DFT results

The reaction [C6H4N3]* + HfCp(NMe2)3 → NMe2* + [C6H4N3]Hf(C5H5)(NMe2)2* (HfCp(NMe2)3 = (cyclopentadienyl)tris(dimethylamido)hafnium) at a full inhibitor layer of benzotriazole (bound by benzotriazole + OH* → C6H4N3* + H2O; 4.2 per nm²) on a-HfO2 (6.7 OH/nm²) (1.19 nm² slab cell, gas phase at 10 Pa) was studied in transition-state theory on r²SCAN+rVV10 (remark: not checked against measurements; a higher saddle may lie on the way; a product has no bond to the surface, and might desorb; from a constrained structure, not a true saddle; one patch of a glass that a learned potential made; with estimated vibrations), where its base-10 logarithm of the per-site net rate in s⁻¹ at 150 °C, assuming no competing reactions equals -30.6, its base-10 logarithm of the per-site net rate in s⁻¹ at 250 °C, assuming no competing reactions equals -26.1 and its base-10 logarithm of the per-site net rate in s⁻¹ at 350 °C, assuming no competing reactions equals -23.1.
The reaction C4H11OSi* + H2 → SiMe3(OMe) + H* at a full inhibitor layer of methoxytrimethylsilane (bound by SiMe3(OMe) → SiC4H11O* + ½ H2; 2.5 per nm²) on bare Ru(0001) (1.57 nm² cell) was studied in r²SCAN+rVV10 (remark: this method missed its lab check on layers' densities and losses; a barrierless path may exist; a higher saddle may lie on the way; some of the layer's molecules broke further as it was packed), where its ΔE_TS (vs. separated reactants) equals 0.15 eV and its maximum barrier from a local minimum on the reaction path equals 1.19 eV.
The reaction Mo(PhEt)2 → MoC8H10* + C8H10* (Mo(PhEt)2 = bis(ethylbenzene)molybdenum) on bare Cu(111) slab (1.48 nm² slab cell, gas phase at 10 Pa) was studied in transition-state theory on optB88-vdW//r²SCAN+rVV10 (remark: r2SCAN+rVV10 missed its lab check on sticking probabilities; a structure isn't fully relaxed; the path was followed in a higher electronic state; the saddle may be that of another motion; with estimated vibrations), where its log10 of the rate constant of the reverse reaction in s⁻¹ at 250 °C equals -1.7.
Within transition-state theory on r²SCAN+rVV10, the reaction [C6H5N]H* + SiH2I2 → [C6H5N]SiH2I* + HI at a full inhibitor layer of aniline (bound by aniline → C6H6N* + ½ H2; 2.7 per nm²) on bare W(110) slab (1.48 nm² slab cell, gas phase at 10 Pa) (remark: not checked against measurements; from a constrained structure, not a true saddle; other bonds change too; with estimated vibrations) is found to have a base-10 logarithm of the per-site net rate in s⁻¹ at 250 °C, assuming no competing reactions of 4.1.
Within r²SCAN+rVV10, H2 adsorbed on amorphous TiO2 at 4.1 OH per nm² with surface O-MoOCl3* formed via O-H* + MoOCl4 → O-MoOCl3* + HCl (A = 1.46 nm² per cell) (remark: one patch of a glass that a learned potential made) is found to have a nearest-neighbor distance from the molecule's H to surface Ti of 3.31 angstrom and a net Bader charge on the adsorbed molecule of 0.00 e.
Within transition-state theory on rev-vdW-DF2//r²SCAN+rVV10, MoCl5 adsorbed on a full inhibitor layer of acetic acid (bound by AcOH + OH* → C2H3O2* + H2O; 3.4 per nm²), less one molecule per cell, on native oxide of tungsten, modeled as amorphous WO3 with 4.1 OH per nm² (A = 1.46 nm² per cell) (remark: not checked against measurements; one patch of a glass that a learned potential made; with estimated vibrations) is found to have an Arrhenius E_des for intact molecular desorption at 400 °C of 0.88 eV, a decadic logarithm of the molecular desorption rate constant in s⁻¹ at 250 °C of 9.0, a decadic logarithm of the molecular desorption rate constant in s⁻¹ at 400 °C of 10.9 and a decadic logarithm of the molecular desorption rate constant in s⁻¹ at 550 °C of 12.1.
Within HSE06-D3(BJ)//r²SCAN+rVV10, the reaction Mo(NMe2)3* + H2 → MoH(NMe2)2* + HNMe2 (with further changes of bonds) on hydroxylated monoclinic ZrO2(-111), with 4.5 bridging OH per nm², carrying the product of O-H* + Mo(NMe2)4 → O-Mo(NMe2)3* + HNMe2 (A = 1.33 nm² per cell) (remark: not checked against measurements; a structure isn't fully relaxed; the precursor's own reaction is doubtful) is found to have a final-state energy with products adsorbed, relative to reactants at infinite separation of -0.07 eV.
The reaction O-[C6H15Si]* + Ru(EtCp)2 → O-Ru(EtCp)* + [C6H15Si]EtCp (Ru(EtCp)2 = bis(ethylcyclopentadienyl)ruthenium) at a full inhibitor layer of (tert-butyl)(dimethylamino)dimethylsilane (bound by SiMe2(tBu)(NMe2) + H* → SiC6H15* + C2H7N; 2.1 per nm²), less one molecule per cell, on a-SiO2 (4.1 OH/nm²) (1.45 nm² slab cell, gas phase at 10 Pa) was studied in transition-state theory on HSE06-D3(BJ)//r²SCAN+rVV10 (remark: not checked against measurements; from a constrained structure, not a true saddle; one patch of a glass that a learned potential made; the slab has a lower form; with estimated vibrations), where its log10 of the rate constant from the adsorbed state in s⁻¹ at 250 °C equals -41.0.